## H2SO4-assisted hydrolysis of the Si–N bond in the silicon nitride cluster model Si(NH2)2(OH)-NHSiH3 in aqueous solution, 3 further explicit waters, etchant at 1 mol/L, its parts already together, associative path
PBE0-D3(BJ)/SMD//B3LYP-D4 results
remark: this method missed its lab check
free energy of the H-transfer transition state TS4 relative to the isolated reactants at 25 °C: -62.8 kJ/mol
relative Gibbs energy of intermediate 4 (adduct, 25 °C, separated reactants taken as zero): -58.1 kJ/mol

## H3PO4-assisted hydrolysis of the Si–N bond in the silicon nitride cluster model Si(OH)3-NHSi(NH2)3 in aqueous solution, 3 further explicit waters, etchant at 1 mol/L, associative path
ωB97M-V/C-PCM//B3LYP-D4 results
remark: this method missed its lab check
ΔG(separated reactants → TS4) at 25 °C (H transfer with Si–N bond breaking): 33.7 kJ/mol
Gibbs free energy of the product complex relative to the separated reactants at 25 °C: -39.4 kJ/mol